DFT results

At the HSE06+D3 level, cubic perovskite BaZrO₃ shows a magnetic moment per atom of 0.0 Bohr magnetons per atom. At the DFT (PBEsol) level, K₃Ni₂P₂ (C2/m) shows a mean atomic volume of 23 A^3/atom. At the r²SCAN+rVV10 level, YCCl (P21/c) shows a formation enthalpy of -1.5 eV atom⁻¹. At the DFT (r2SCAN) level, MnPdCuSn (R3̄m) shows a magnetic moment per atom of 1.1 Bohr magnetons per atom.